indium aluminum nitride In5AlN6 in Pmm2, No. 25; MACE-MPA-0 (machine-learned potential); lowest zone-center optical phonon frequency (negative if imaginary) 63.92 cm⁻¹
Na2TaNbO6 in P4/mmm, -4.5% biaxial strain in the (001) plane, other dimensions held; PBEsol; computed smallest direct gap 2.232 eV
YInGa4Al2N8 in Cm, No. 8; PW91 (remark: doubtful: it includes the strain energy of another functional's geometry); heat of formation -0.67 eV atom⁻¹
W3MoSe4Te4 in P3m1, No. 156; HSE06@PBE; computed bandgap 0.73 eV